Simulation summary

r2SCAN with spin-orbit coupling run on Rb2PoI6 (#87) finished: E_g (r2SCAN+SOC) = 1.24 eV